[DFT-r2SCAN] CaPdAuSi2 (#119): mean Bader basin volume V_Bader of Ca = 13.3 Å3, mean Bader basin volume V_Bader of Pd = 20.1 Å3, mean Bader basin volume V_Bader of Au = 23.3 Å3, mean Bader basin volume V_Bader of Si = 16.7 Å3
[r2SCAN+rVV10] Ba2PtSbN (#123): electron occupation of the 5p subshell per barium atom = 6.0, barium 5p band centre (filled states only, Fermi level at zero) = -13.65 eV, electron occupation of the 5d subshell per platinum atom = 8.5, platinum 5d band centre (filled states only, Fermi level at zero) = -3.74 eV, electron occupation of the 5s subshell per antimony atom = 1.8, antimony 5s band centre (filled states only, Fermi level at zero) = -8.36 eV
[DFT-r2SCAN] Sr3Cu2Ga4 (C2/m): Fermi-level density of states = 0.47 per eV per atom
[r2SCAN+rVV10] BaAgMgCl6 (#5): minimum magnesium–chlorine bond distance d_min = 2.43 angstrom, minimum silver–chlorine bond distance d_min = 2.47 angstrom, minimum barium–chlorine bond distance d_min = 3.04 angstrom
[r2SCAN+rVV10] Tl2ScPuSe4 (#10): total magnetic moment per atom = 0.0 μB per atom
[DFT-r2SCAN] La6CoIrIn2 (#139): ε_2^inter(0.5 eV) = 71, ε_2^inter(0.75 eV) = 46, ε_2^inter(1 eV) = 32, ε_2^inter(1.25 eV) = 24, ε_2^inter(1.5 eV) = 22, ε_2^inter(2 eV) = 18
[DFT-r2SCAN] CaRh2Ga2B (#123): V_zz at the Ga nucleus = -4.11 ×10²¹ V/m², Ga quadrupolar asymmetry parameter η_Q = 0.00, absolute value of eQV_zz/h at the gallium nucleus = 17.0 MHz, position of the highest-frequency peak in the gallium NQR spectrum = 8.49 MHz, V_zz at the B nucleus = 1.82 ×10²¹ V/m², B quadrupolar asymmetry parameter η_Q = 0.00
[r2SCAN+U shifted to the HSE06 gap] Ra2MnMoO6 (#225): long-wavelength refractive index = 2.25, optical permittivity ε_opt = 5.08, n(589 nm) = 2.36, photon energy hν at the 1 per micron onset of direct absorption = 2.96 eV, computed absorption onset relative to the band gap = 0.25 eV, photon energy hν at the 10 per micron onset of direct absorption = 4.02 eV
[r2SCAN+U+rVV10] BaCrCl4 (C2/m): electron occupation of the 5p subshell per barium atom = 6.0, centroid of the occupied Ba 5p PDOS (E_VBM = 0) = -11.59 eV, electron occupation of the 3d subshell per chromium atom = 4.6, centroid of the occupied Cr 3d PDOS (E_VBM = 0) = -0.98 eV, electron occupation of the 3p subshell per chlorine atom = 5.7, centroid of the occupied Cl 3p PDOS (E_VBM = 0) = -2.52 eV
[DFT-HSE06] Li2CuPdCl6 (#1): largest sphere-integrated Cu moment magnitude = 0.65 μ_B
[DFT-r2SCAN] Pt5GeSb (#123): B_0 = 203 GPa
[DFT-r2SCAN] cubic ye'elimite (C4A3$) (#217): B_0 = 96 GPa
[DFT-r2SCAN] ThZn4Ga3 (#123): ε_2^inter(3 eV) = 21, ε_2^inter(5 eV) = 8.7
[DFT-r2SCAN] Ag2Cr2SbS6 (#12): electron effective mass along a = 3.9 m₀, electron effective mass along b = 4.0 m₀, out-of-plane (⊥ ab) electron effective mass m* = 12 m₀
[r2SCAN+rVV10] SrHPO3·H2O (#14): valence band DOS mass = 8.7 m₀, effective valence band density of states (300 K) = 6.4e+20 cm^-3, energy spacing of the two uppermost valence bands = 0.00 eV
[DFT-r2SCAN] Y3Al3Si2 (#63): heat of formation = -0.6 eV atom⁻¹
[DFT-r2SCAN] CeIrAl (#62): product of resistivity and electron mean free path along the least favourable axis = 47.7 ×10⁻¹⁶ Ω m²
[DFT-r2SCAN] RbC2N3 (#14): m_e* = 12.00 m₀
[DFT-HSE06] Cs2MnVS4 (#70): computed energy band gap = 1.9 eV
[DFT-r2SCAN] Cd3In (Pm-3m): ε_2^inter(0.5 eV) = 147, ε_2^inter(0.75 eV) = 66, ε_2^inter(1 eV) = 35, ε_2^inter(1.25 eV) = 26, ε_2^inter(1.5 eV) = 24, ε_2^inter(2 eV) = 10
[DFT-r2SCAN] Li8OBr3Cl3 (#166): energy spacing of the two uppermost valence bands = 0.00 eV
[DFT-r2SCAN] ZrPdGa (Pnma): zirconium 4d density of states at the Fermi energy per eV per zirconium atom = 0.65, palladium 4d density of states at the Fermi energy per eV per palladium atom = 0.13, gallium 4s density of states at the Fermi energy per eV per gallium atom = 0.016, gallium 4p density of states at the Fermi energy per eV per gallium atom = 0.26
[DFT-r2SCAN] Li2Cu3SbO8 (R-3), 121Sb Mössbauer spectrum: antimony isomer shift referenced to InSb = 7.65 mm/s, nuclear quadrupole coupling constant of antimony = 0.78 mm/s, V_zz at the Sb nucleus = -1.77 ×10²¹ V/m², Sb quadrupolar asymmetry parameter η_Q = 0.00
[DFT-r2SCAN] Ca3Pt2Ga9 (#71): average volume per atom = 19 Å3/atom
[DFT-r2SCAN] CaGa6Al2 (#71): electron occupation of the 4s subshell per gallium atom = 1.1, gallium 4s band centre (filled states only, Fermi level at zero) = -6.55 eV, electron occupation of the 4p subshell per gallium atom = 2.3, gallium 4p band centre (filled states only, Fermi level at zero) = -3.60 eV, electron occupation of the 3p subshell per aluminum atom = 1.8, aluminum 3p band centre (filled states only, Fermi level at zero) = -4.99 eV
[DFT-r2SCAN] ZnPt12O16 (Fm-3): B_0 = 235 GPa
[r2SCAN+rVV10] K3Y2PuSe6 (#12): m_e* = 15.00 m₀
[r2SCAN+U] BaMn2(PO4)2 (#148): mean Bader basin volume V_Bader of Ba = 24.3 Å3, mean Bader basin volume V_Bader of Mn = 9.6 Å3, mean Bader basin volume V_Bader of P = 2.8 Å3, mean Bader basin volume V_Bader of O = 14.5 Å3
[r2SCAN+rVV10] TaVTe4 (#10): single-crystal elastic constant C46 = -0.1 GPa
[r2SCAN+rVV10] KBr2F8 (C2/m): average volume per atom = 17 Å3/atom
[DFT-r2SCAN] Ag3AmF8 (#12): electron occupation of the 2p subshell per fluorine atom = 5.6, centroid of the occupied F 2p PDOS (E_VBM = 0) = -4.13 eV
[DFT-r2SCAN] NaLi2US4 (#119): average net Bader charge per Na atom = 0.85 e, average net Bader charge per Li atom = 0.91 e, average net Bader charge per U atom = 2.18 e, average net Bader charge per S atom = -1.21 e